Computed values

1. Ti(CH3CH(CH3)OH)(CH3CH(CH3)O)2(NH2) adsorbed on N/Ti-terminated TiN(100): rev-vdW-DF2 shortest bond from adsorbate Ti to surface N 1.92 Å, shortest bond from adsorbate Ti to surface Ti 2.90 Å, shortest bond from adsorbate O to surface Ti 2.17 Å, shortest bond from adsorbate N to surface Ti 2.20 Å, longest C-C bond length within the adsorbate 1.53 Å, longest Ti-O bond length within the adsorbate 2.28 Å